Calculated properties

PBE+rVV10L run on Ga1 Sb1 finished: calculated band gap = 0.00 eV [experiment: band gap = 0.72 eV (cubic, 300 K)]
rev-vdW-DF2 run on Mo1 Ru1 in Cmmm, orthorhombic finished: calculated band gap = 0.00 eV [experiment: Mo0.5Ru0.5 (alloy): band gap = 0 eV (a metal, no gap)]
PBEsol run on ScCu2AlO4 in C2/m finished: calculated band gap = 2.01 eV
PBEsol run on Al1 B2 N2 P1 in Cm, monoclinic, -1.5% axial strain in the [001] direction finished: calculated band gap = 0.55 eV
PBE run on Hg1 Se2 in Pa-3, cubic, cell parameters taken from HgS2 finished: calculated band gap = 0.00 eV
PBEsol run on W3MoSi8 in P2/m, -3% biaxial strain in the (010) plane finished: calculated band gap = 0.00 eV
r2SCAN run on ScMnO3 in P63/mmc finished: calculated band gap = 0.00 eV
PBEsol run on ordered AgCoAl0.5Ga0.5O3 in Pmm2, orthorhombic (remark: not the ground state) finished: calculated band gap = 0.00 eV
WC run on Bi1 La1 O6 Ti2 in Cm, monoclinic finished: calculated band gap = 0.00 eV
HSE06@PBE run on ordered Mg0.4Zn0.6O in Imm2, orthorhombic, under biaxial strain of +3% in the (010) plane, other dimensions fixed finished: calculated band gap = 3.05 eV [experiment: Mg0.4Zn0.6O (alloy, wurtzite, P63mc): optical gap = 4.35 eV (film, 298 K, direct-gap plot, excitonic edge, barrier layer, optical transmittance)]
SCAN run on Co9 Mg5 P7 in P-6, hexagonal, -1% axial strain in the [0001] direction finished: calculated band gap = 0.00 eV
GW (G0W0@PBE) run on Al2Ga2P3As in Pm, at 0.5 GPa finished: calculated band gap = 1.91 eV
WC run on SrTi2GeO6 in P4/mmm, at 4 GPa finished: calculated band gap = 2.02 eV
PBEsol run on Nb6AlSiC4 in P-6m2, +3% shear strain between [11-20] and [1-100] finished: calculated band gap = 0.00 eV
PBEsol run on Au1 In2 Ni1 in P2/m, monoclinic, ε_biax = +1.5% in the (100) plane finished: calculated band gap = 0.00 eV
r2SCAN run on VBr2 in P-3m1 (remark: not the ground state) finished: calculated band gap = 2.12 eV